Calculated properties

| crystal | symmetry | system | functional | result |
|---|---|---|---|---|
| BeZnSe₂ | Pna2₁ | - | DFT (PBEsol) | cell volume per atom 19 Å3/atom |
| Zr₄CN₃ | R3̄m | under +3% shear between [0001] and [11̄00] | hybrid DFT (HSE06) | calculated E_gap 0.0 eV |
| Be₄SO₃ | Amm2 | - | DFT (r2SCAN) | calculated E_g^dir 3.524 eV |
| ZnAl2SnBi4 | I-42m | - | r2SCAN+SOC | D(E) averaged from about 0.2 eV below to about 0.2 eV above E_F 0.063 states/eV per atom |
| RbLi2VO4 | I-42m | - | LDA+U | calculated E_gap 3.9 eV |
| Pd₃Zn | Pmmm | - | DFT (r2SCAN) | cell volume per atom 15 Å3/atom |
| HgGeF₆ | R3̄ | - | PET-MAD-S 1.6 (machine-learned potential) | arithmetic mean of the Voigt and Reuss shear moduli 11.21 GPa; Young's modulus E in the Hill approximation 29.71 GPa; elastic stiffness constant C11 43.05 GPa; elastic stiffness constant C12 12.36 GPa; elastic stiffness constant C13 24.57 GPa; elastic stiffness constant C33 53.47 GPa |
| NaLi2I3Br6 | C2/m | - | DFT (PBEsol) | formation energy per atom -1.0 eV atom⁻¹ |